When Ru impurity in Nb [Im-3m, no. 229] is calculated with optB86b-vdW on r²SCAN geometries (remark: the same calculation in r2SCAN missed its lab check), the equilibrium activation enthalpy of interstitial diffusion, with its most stable site as the zero of energy is 3.74 eV.

When the gas-phase reaction HfCpCl3 + cyclo[CH2SiH2CH2SiH2] → Hf(CH2SiH2CH2SiH2(cyclo[CHCHCHCHCH]))Cl3 (second reactant: a molecular model of a carbosilane ring of two Si; surface modeled: a low-k organosilicate) is calculated with transition-state theory with Eckart tunneling on ωB97M-V//ωB97X-D3(BJ) (remark: not checked against measurements; another of the model's groups binds in the highest saddle, which may lie too low), the log10 of the high-pressure-limit rate constant (cm³ molecule⁻¹ s⁻¹) at 100 °C is -46.5, the log10 of the high-pressure-limit rate constant (cm³ molecule⁻¹ s⁻¹) at 200 °C is -40.1, the log10 of the high-pressure-limit rate constant (cm³ molecule⁻¹ s⁻¹) at 300 °C is -35.9 and the log10 of the high-pressure-limit rate constant (cm³ molecule⁻¹ s⁻¹) at 400 °C is -32.9.

We ran r2SCAN meta-GGA on the S_Sc substitutional defect at the coincidence interface between Al$_{3}$Sc(111) and O-terminated SiO$_{2}$(0001) (α-quartz) (most stable site, one solute atom per 0.87 nm², matched at 3:4 surface cells, rotated by 30°, SiO2 strained by 1.7% and 1.7%) (remark: an idealized interface, with no sites tried inside the SiO2; the partner has distorted; a lower structure may exist) and found that its nearest Al neighbour distance from the S solute is 2.33 angstrom, its nearest Sc neighbour distance from the S solute is 2.57 angstrom, its nearest O neighbour distance from the S solute is 2.96 angstrom, its Bader charge on the S solute atom is -1.59 e and its V$_{Voronoi}$ of the S solute is 18.5 Å3.

When an O atom (bonded to 3 In and 1 Zn; 3.00 Å from the defect) at an O vacancy holding one H (charge -1; as H on metal; the missing O was bonded to 2 In and 2 Zn; nearest metals In at 1.6 Å, In at 1.9 Å, In at 2.5 Å, Zn at 2.5 Å and Zn at 2.8 Å) in amorphous mixed oxide of indium, gallium and zinc in the atomic proportions 5:1:6 is calculated with LAK on r²SCAN geometries (remark: such values missed their lab check; a learned potential made the glass; it may ionize in a larger cell; metals trap two of the electrons, and in HSE06 such forms are almost never as stable as charge +1; includes a lasting rearrangement of the glass; the sign means little, as η is near 1), the ¹⁷O QCC (C_Q) is 2.40 MHz.

When an O vacancy with added 2 H near the interface of amorphous Al2O3 on amorphous InGaZn4O7 (5.2 Å into the amorphous Al2O3 from interface 1) is calculated with HISS (remark: one site in one model; a metastable level in HSE06; the same calculation in HSE06 missed its lab check), the +1/0 trap level above the valence band edge of amorphous InGaZn$_{4}$O$_{7}$ is 0.77 eV.

We ran LAK on r²SCAN geometries on a Ga atom (bonded to 5 O at 1.87 to 2.32 Å) in In-Ga-O in the amorphous phase (In:Ga at. ratio 2:1) (defect-free, quenched sample 2) (remark: such values missed their lab check; a learned potential made the glass) and found that its gallium-71 quadrupolar coupling C_Q is 22.4 MHz.

We ran r²SCAN with half a core hole on an O atom (neighbours Zn at 1.90 Å (which has 5 O), In at 2.04 Å (5 O), In at 2.19 Å (6 O)) in amorphous InGaZnO4 (defect-free, quenched sample 2, 1 eV broadening, energy scale calibrated to ZnO's measured peak) (remark: not checked against measurements; a learned potential made the glass) and found that its cross section at the 1st of 3 maxima in the O K-edge NEXAFS spectrum is 1.06 Mb, its O K-edge XANES peak height (absolute cross section, 2nd of 3 peaks) is 0.67 Mb and its σ$_{peak}$ (O K-edge XAS, peak 3 of 3) is 0.83 Mb.

When one germanium atom incorporated on the nickel sublattice of NiAl at 0.2 Å below the Al/Ni-terminated (110) face (Ge relaxes off the site) is calculated with rev-vdW-DF2 (remark: this method missed its lab check on pure metals), the substitution energy of Ge for Ni relative to solid Ge and ferromagnetic bulk Ni is 0.51 eV and the energy of segregation from the corresponding site 4.2 Å deep to this site (negative if favorable) is -1.95 eV.

When a C atom (bonded to 2 H, N and C; one of 6 alike) of gaseous tris(diethylamido)gallium (Ga(NEt2)3) (isolated molecule) is calculated with r²SCAN on r²SCAN+rVV10 geometries, the Bader atomic charge q(C) in the electronic ground state is 0.40 e, the atoms-in-molecules (AIM) charge on C with the core vacancy present and its charge counted is -0.73 e and the CLS_max − CLS_min for C 1s over like atoms (initial state) is 0.13 eV.

We ran PBEsol ΔSCF on r²SCAN+rVV10 geometries on a Si atom (bonded to 3 Cl and Si; one of 2 alike) of intact adsorbed Si2Cl6 on bare Rh(111) (coverage 1.01 per nm²) (remark: its lab check passed, but had no case like this; at best metastable, as a reacted form is lower) and found that its Si 2p3/2 core-level binding energy (CLBE, Fermi-level reference, aligned to one measured peak) is 102.21 eV.

When a Hf atom (bonded to 10 C and 2 Cl, and to O of the surface) of intact adsorbed HfCp2Cl2 on Ru(0001)-(2×2) with 0.25 ML of O in hcp sites (coverage 0.99 per nm²) is calculated with RPBE ΔSCF on r²SCAN+rVV10 geometries (remark: its lab check passed, but had no case like this; its calibration, in a metal, may not carry over; less sure for a transition metal in a compound), the Hf 4f7/2 core-level binding energy (CLBE, Fermi-level reference, aligned to one measured peak) is 16.33 eV.

We ran ωB97M-V//ωB97X-D3(BJ) on the gas-phase oxidative-addition pathway from Ni(PF$_{3}$)$_{3}$ + NH$_{3}$ to NiH(NH$_{2}$)(PF$_{3}$)$_{3}$ (remark: this method missed its lab check on transition metals' reaction enthalpies; a species has a lower, rearranged form; a species is a high-lying triplet, not what would really form) and found that its enthalpy of reaction at 298 K is 185.9 kJ/mol, its reaction free energy ΔG at 100 °C and 1 bar is 232.2 kJ/mol, its reaction free energy ΔG at 200 °C and 1 bar is 244.8 kJ/mol, its reaction free energy ΔG at 300 °C and 1 bar is 257.1 kJ/mol and its reaction free energy ΔG at 400 °C and 1 bar is 269.2 kJ/mol.

We ran HSE06 on r²SCAN geometries on an In atom (neighbours O at 2.06, 2.12, 2.14 and 2.37 Å; nearest metal Zn at 2.80 Å; 1.93 Å from the defect) with the most spin in its sphere at an O vacancy holding one H (charge 0; as H on metal; the missing O was bonded to 2 Ga and 1 Zn; nearest metals In at 1.9 Å, Zn at 2.2 Å, Ga at 2.7 Å, In at 3.0 Å and Ga at 3.1 Å) in amorphous mixed oxide of indium, gallium and zinc in the atomic proportions 1:1:2 (remark: a learned potential made the glass; it may ionize in a larger cell; this form is never the stable one in HSE06) and found that its s contribution to the local spin moment in the PAW sphere is 0.153 electrons, its p component of the local spin magnetization in the PAW sphere is 0.076 electrons and its n$_{d}$↑ − n$_{d}$↓ in the atom's PAW sphere is 0.010 electrons.

We ran HSE06 (relaxed in HSE06) on hydrogen interstitial (H_i) in a-In-Ga-Zn-O with In:Ga:Zn = 1:3:2 (168-atom sample no. 7, Fermi level at the conduction band minimum, against ½H2) (remark: a learned potential made the glass; the activation energy is too high, to judge by measurements) and found that its E$_{form}$,min + E$_{mig}$ (long-range), charge +1 is 0.67 eV.

We ran DFT (PBEsol) on the polar Pca2₁ phase of Hf$_{0.5}$Zr$_{0.5}$O$_{2}$ with 6.25 cat.% Al and compensating vacancies on 1.56% of O sites ((111) film at 0% biaxial strain, one quasi-random Hf15Zr15Al2O63 cell) (remark: not checked against measurements) and found that its lattice parameter a is 5.233 angstrom, its unit-cell dimension along the b axis is 5.017 angstrom and its lattice constant c is 5.036 angstrom.

When Si-rich a-SiN:H (13% H) containing one added Ru atom (charge +2, Fermi level at mid-gap, mean over cells' lowest sites) is calculated with DD-PBE0 on r²SCAN geometries (remark: not checked against measurements; the glass is a bond-switching model), the solution energy with a gas-phase Ru atom as reference is -2.95 eV.

We ran r²SCAN on HSE06 geometries on a Pb$_\text{Si}$ center in quartz (SiO$_{2}$) [P3$_{2}$21, no. 154] (charge +1, spin 1/2, about C1 symmetry, nucleus: Si with 4 O at 1.58 to 1.70 Å, 1.7 Å from the atom with the most spin) (remark: HSE06, which gave the structure, may spread the hole too far; the isotropic part lacks core polarization) and found that its A$_{iso}$(²⁹Si) is 30.6 MHz and its anisotropic ²⁹Si hyperfine constant b (A∥ = a + 2b) is 0.47 MHz.

We ran r2SCAN meta-GGA on interstitial H next to interstitial H in HfZrO4 [Pc] (an ordered alloy, in its lowest form at each charge) (remark: not checked against measurements) and found that its lowest eigenvalue of the elastic dipole tensor in charge state -2, with the Fermi level at the VBM (positive for lattice expansion) is -2.6 eV, its intermediate principal double-force moment of the defect (elastic dipole, positive = expansive), charge -2, Fermi level at the top of the valence band is 10.2 eV and its elastic dipole tensor, max. principal value (q = -2, E$_{F}$ at VBM, > 0 for expansion) is 18.1 eV.

We ran r²SCAN+rVV10 on the reaction SiHCl(g) → SiHCl* (addition to dangling bonds; the Si atom bridges the two sites) at two bonded surface atoms (bare Si and bare Si) on H/Si(110) surface, H-covered everywhere but the reaction site (1.25 nm² cell) (remark: this method missed its lab check on barriers; no saddle was found) and found that its E$_{a}$ from the start of the path is 0.00 eV.

When the BCl$_{2}$ + OH dissociation channel of the isolated BCl$_{2}$(OH) molecule is calculated with PBE0-D3(BJ)//ωB97X-D3(BJ) (remark: not checked against measurements), the ΔE$_{diss}$(0 K) is 6.13 eV.

We ran r²SCAN on r²SCAN+rVV10 geometries on a B atom (bonded to 3 Cl) of gaseous boron trichloride (BCl3) (isolated molecule) and found that its Bader atomic charge q(B) in the electronic ground state is 2.07 e and its atoms-in-molecules (AIM) charge on B with the core vacancy present and its charge counted is 0.66 e.

When rutile TiO2 with 2 Sc for Ti and 1 O vacancy in 8 formula units (lowest arrangement found, stress-free, space group Imm2, the ideal rutile cell's axes a ≤ b) is calculated with PBEsol on r²SCAN+rVV10 geometries (remark: this method missed its lab check), the high-frequency dielectric constant along a is 5.77, the high-frequency dielectric constant along b is 5.77 and the clamped-ion dielectric constant in the c direction is 6.44.

When one N atom replacing one O atom in amorphous In-Ga-Zn oxide (In:Ga:Zn atomic ratio 5:1:3) is calculated with HSE06 (relaxed in HSE06) (remark: a learned potential made the glass; not checked against measurements, and a related check on crystals missed; the sites that gave a value needn't be typical), the intersite standard deviation of the energy change on filling the oxygen vacancy (per ½N$_{2}$ consumed, vacant site charge +2, filled site charge -1, ε$_{F}$ at the CBM) is 0.88 eV.

We ran RPBE//rev-vdW-DF2 on the loss of one O atom from adsorbed MoOCl$_{3}$ to the Mo(321) surface, leaving MoCl$_{3}$* and O* (remark: it probably has a faster way to split; a reactant or product has no intact minimum; further bonds break past the saddle) and found that its intrinsic activation energy of the surface step, from the adsorbed reactant is 0.38 eV and its transition-state energy relative to the gas-phase reactant is -3.98 eV.

We ran rev-vdW-DF2 on H loss from CH$_{3}$* to give CH$_{2}$* and H* on the Si-terminated (10-11) facet of hexagonal-phase MoSi$_{2}$ (remark: this method missed its lab check) and found that its intrinsic activation energy of the surface step, from the adsorbed reactant is 0.87 eV.

We ran r²SCAN+rVV10 on interstitial W in In4AsP3 [P-43m] (an ordered alloy) (remark: this charge state isn't settled) and found that its nearest-neighbour W–P distance, charge state +4 is 2.37 angstrom, its nearest-neighbour W–P distance, charge state +2 is 2.43 angstrom and its nearest-neighbour W–P distance, charge state +1 is 2.51 angstrom.

When a Ga dangling bond (backed by three N) near the interface of Si3N4 on the polar faces of GaN (0.6 Å into the GaN from interface 1, the Ga face, (0001), of GaN against Si3N4, total charge 0, reaction: Ga-H → bare Ga + H on a nearby anion) is calculated with RPBE + transition-state theory with a kT/h prefactor (remark: one path at one site in one model; not checked against measurements), the log10 of the ZPE-corrected forward rate constant in s⁻¹ at 125 °C is -2.5 and the log10 of the ZPE-corrected forward rate constant in s⁻¹ at 400 °C is 4.0.

When Nb-substituted 2H-MoSe$_{2}$ (P63/mmc, 2% of Mo replaced, N_Nb = 3.2×10²⁰ cm⁻³) (bulk layered crystal, periodic array of neutral dopants, at the undoped r2SCAN+rVV10 lattice, no spin-orbit coupling) is calculated with LAK on r²SCAN+rVV10 geometries (remark: not checked against measurements), the valence band maximum relative to the Fermi level in the undoped crystal with the same hole density and a uniform neutralising background is 0.182 eV.

When the reaction APTES → C9H22NO3Si* + H* (by N-H scission; APTES = (3-aminopropyl)triethoxysilane) on amorphous HfO$_{2}$ surface bearing 6.7 OH groups per nm² (1.19 nm² cell, gas at 10 Pa) is calculated with transition-state theory on ωB97M-V//r²SCAN+rVV10 (remark: r2SCAN+rVV10 missed its lab check on sticking probabilities; a by-product's leaving isn't counted; a higher saddle may lie on the way; an unconfirmed saddle; one patch of a glass that a learned potential made; the product can fall back, so it assumes a further step that takes 1 s; with estimated vibrations), the log10(net TOF / s⁻¹) at 150 °C, without competing reactions is -11.6, the log10(net TOF / s⁻¹) at 250 °C, without competing reactions is -9.4, the log10(net TOF / s⁻¹) at 350 °C, without competing reactions is -8.5 and the log10(net TOF / s⁻¹) at 450 °C, without competing reactions is -9.6.

When anatase TiO$_{2}$:Y,P (1 Y and 1 P at Ti sites, 8-formula-unit cell) (lowest arrangement found, stress-free, space group Cm) is calculated with DFT (PBEsol) (remark: not checked against measurements; the anatase cell is partly reconstructed), the theoretical energy gap is 2.2 eV.

We ran CCSD(T)//ωB97X-D3(BJ) on the gas-phase DEA channel RuI(CO) + e⁻ → RuI⁻ + CO (remark: not checked against measurements; a ground state's spin is unsure) and found that its thermochemical onset at 0 K is 0.19 eV.

We ran ωB97M-V/SMD//B3LYP-D4 with no outer waters and a literature proton hydration energy on the aqueous acid–base equilibrium C$_{6}$H$_{10}$NO$_{6}$⁺ ⇌ H⁺ + C$_{6}$H$_{9}$NO$_{6}$ (ligand, in any protonation state: nitrilotriacetate) (remark: this method missed its lab check; the method's mean absolute error on like measurements is 3.0 log units) and found that its −log K$_{a}$ at 25 °C is -0.5 and its standard free energy of reaction (ΔG°_r, 25 °C) is -2.8 kJ/mol.